Compound; Space group; Case; Method; Remark; Result; experiment
ZnSe (zinc monoselenide); R3m, rhombohedral; -2% biaxial strain in the (0001) plane; LC-ωPBE; -; theoretical bandgap energy 7.25 eV; unstrained ZnSe (F-43m): band gap = 2.6 eV (0 K)
Ni2RhZr3; P4/mmm, tetragonal; -; r²SCAN+rVV10; -; density of states N(E) averaged over approximately EF ± 0.2 eV 1.001 states/eV per atom; -
Ti4NbC4; I4/m; -; r²SCAN; -; lowest zone-centre optic mode frequency (negative when imaginary) 177.2 cm⁻¹; -
ZnIrBa2O6; Fm-3m, cubic; at 12 GPa; AM05+U; "not the ground state; doubtful"; V/N 11.8 A^3/atom; -